Within DFT (PBEsol), CsLaPbF6 in P321, trigonal is found to have an atomic volume of 16.9 Å³ per atom.

Li3BrI2 in Imm2 was studied in PET-MAD-S 1.6 (machine-learned potential), where its atomic volume equals 29.8 Å³ per atom.

Mg2La4HgSn in Pmmm, orthorhombic was studied in r²SCAN+D3(BJ), where its atomic volume equals 30.1 Å³ per atom.

HfZrTiNi4As2P2 in Pm, monoclinic was studied in DFT (PBEsol), where its atomic volume equals 14.4 Å³ per atom.

Ti6CrMnIr4 in Amm2, orthorhombic was studied in DFT (PBEsol), where its atomic volume equals 14.0 Å³ per atom.

PtCu3 in Pm-3m, cubic was studied in AM05, where its atomic volume equals 12.2 Å³ per atom.

Within DFT (PBEsol), LuY2Co9 in R-3m, rhombohedral is found to have an atomic volume of 13.6 Å³ per atom.

Hf3Pd3BiSb2 in P-62m, hexagonal was studied in r2SCAN meta-GGA, where its atomic volume equals 20.0 Å³ per atom.